DFT results

a freestanding anatase-phase (I41/amd) TiO2 nanosheet with (112) faces and 8 cation layers (bare) was studied in r2SCAN+rVV10 (remark: not checked against measurements; these methods wrongly put other TiO2 phases below rutile), where its relative energy E_rel (bulk P42/mnm rutile = 0) equals 264.5 meV per cation and its bulk transformation energy from rutile (P42/mnm) to the polymorph from which the slab was cut equals -4.3 meV per cation.